Simulation summary

1. amorphous HfO2 with 6.7 F per nm², C atom (bonded to O and Mo; one of 6 alike) of intact adsorbed Mo(CO)6, coverage 0.84 per nm²: HSE06 ΔSCF on r2SCAN+rVV10 geometries (remark: its lab check passed, but had no case like this; one small patch, and a learned potential made the glass; the surface is metastable, as it has a lower form) C 1s binding energy (referenced to the vacuum level of the adsorbate-free surface, calibrated to one measured line) 293.77 eV
2. α-cristobalite SiO2(101) surface with 4.9 single silanol groups per nm², C atom (in C8H19HfN2O2; bonded to 2 O and C) of the adsorbed product of the step O-Hf(NEtMe)3* + AcOH → O-Hf(NEtMe)2(OAc)* + HNEtMe (earlier: Hf(NEtMe)4 binds at O-H and loses NEtMe as HNEtMe), θ = 0.61 nm⁻²: HSE06 ΔSCF on r2SCAN+rVV10 geometries (remark: its lab check passed, but had no case like this; the product may have lower forms; less sure, as electrons probably drifted into a level that the hole pulls down) C 1s binding energy (referenced to the vacuum level of the adsorbate-free surface, calibrated to one measured line) 294.43 eV